Calculated properties

formula; space group; functional; average Bader volume of Ni [Å^3]; average Bader volume of Fe [Å^3]; average Bader volume of Al [Å^3]
AlFeNi2; I4/mmm; DFT-r2SCAN; 14.7; 11.1; 6.0